CsK₂Ag₃As₂ [R-3m] was studied in DFT-HSE06, where its computed lowest direct bandgap equals 1.65 eV. Within r2SCAN+rVV10, kieserite (MgSO₄·H₂O) is found to have a shear modulus of 32 GPa and a Young modulus of 81 GPa. Within DFT-r2SCAN, rhombohedral chromium(III) selenide is found to have a net magnetization of 1.20 μ_B/atom. BaSnF6 [R-3m] was studied in r2SCAN+rVV10, where its shear modulus equals 28 GPa and its Young modulus equals 72 GPa. Ba₄SnS₅ [R-3m] was studied in r2SCAN+rVV10, where its ρ equals 4.44 g/cm³, its energy relative to the most stable decomposition products equals 66 meV/atom and its energy of cohesion equals 4.79 eV atom⁻¹. Within DFT-r2SCAN, GdTe₂ (gadolinium ditelluride) [P4/nmm] is found to have an enthalpy of formation of -1.37 eV atom⁻¹. Within derived from the RPA on formation and cohesion (on r2SCAN's orbitals), BiInO₄ [Cmmm] is found to have a random-phase approximation (RPA) formation energy E_f normalized per O atom of -1.93 eV. Ni₄O(PO₄)₂ [P2₁/c] was studied in r2SCAN+U, where its energy by which the lowest altermagnetic ordering is favored over its best non-AM competitor equals -1.3 meV per magnetic atom.